According to transition-state theory on r2SCAN+rVV10, the reaction Mo(CO)6 → MoC6O6* (in which its C bonds to the surface's O) on (001)-oriented monoclinic HfO2 with an aminated surface of 3.8 NH2 bridges and 3.8 OH bridges per nm² (A = 1.06 nm², P = 10 Pa) (remark: this method missed its lab check on sticking probabilities; the slab has a lower form; with estimated vibrations) has a log10 of the frequency factor for reaction of the adsorbed molecule in s⁻¹ at 250 °C of 11.6 and a log10 k_fwd (k_fwd in s⁻¹, adsorbed reactant) at 250 °C of 6.7.

According to transition-state theory on r2SCAN+rVV10, the reaction [C5H4N]* + MoO2Cl2 → Cl* + [C5H4N]MoO2Cl* at a full inhibitor layer of pyridine (bound by pyridine → C5H4N* + ½ H2; 4.6 per nm²) on Mo(110) (clean surface) (A = 1.54 nm², P = 10 Pa) (remark: not checked against measurements; from a constrained structure, not a true saddle; the adsorbed precursor is ionized, so this holds only at about one per cell; with estimated vibrations) has a log10 of the frequency factor for reaction of the adsorbed molecule in s⁻¹ at 400 °C of 11.5 and a log10 k_fwd (k_fwd in s⁻¹, adsorbed reactant) at 400 °C of 1.4.